First-principles data

amorphous SiO₂ surface with OH at an areal density of 4.1 nm⁻², Si atom (in a molecule with no bond to the surface; bonded to N and 3 C) of intact adsorbed SiMe3(NMe2), 0.69 nm⁻² coverage by PBEsol ΔSCF on r²SCAN+rVV10 geometries (remark: not checked against measurements; one small patch, and a learned potential made the glass; the surface is metastable, as it has a lower form) -> Si 2p3/2 BE shift relative to gas-phase TMSDMA (Si bonded to N and 3 C) 0.09 eV